With PET-OMat-S (machine-learned potential), we obtain for orthorhombic Nb3Ru2Al3 (Pmm2, orthorhombic) (remark: without LO-TO splitting) a highest optical phonon frequency at Γ of 336 cm-1.

With LDA, we obtain for trigonal In3BN4 (P3m1, trigonal) (remark: without LO-TO splitting) a highest optical phonon frequency at Γ of 1177 cm-1.